Calculated properties

We ran transition-state theory on r²SCAN+rVV10 on the reaction Mo(cht)(CO)3 → Mo(cht)(CO)2* + CO (Mo(cht)(CO)3 = tricarbonyl(cycloheptatriene)molybdenum) at a full inhibitor layer of (dimethylamino)trimethylsilane (bound by SiMe3(NMe2) + H* → SiC3H9* + C2H7N; 2.8 per nm²), less one molecule per cell, on a-SiO2 with a surface OH coverage of 4.1 per nm² (A = 1.45 nm², P = 10 Pa) (remark: not checked against measurements; from a constrained structure, not a true saddle; one patch of a glass that a learned potential made; the slab has a lower form; with estimated vibrations) and found that its Arrhenius activation energy of the reaction from the adsorbed state (250 °C) is 2.00 eV, its log10 of the prefactor of the reaction from the adsorbed state in s⁻¹ (250 °C) is 12.8, its log10 of the rate constant of the reaction from the adsorbed state in s⁻¹ (250 °C) is -6.5, its log10 of the reverse rate constant in s⁻¹ (250 °C) is 6.5 and its log10 of the reaction probability per collision (250 °C) is -18.2.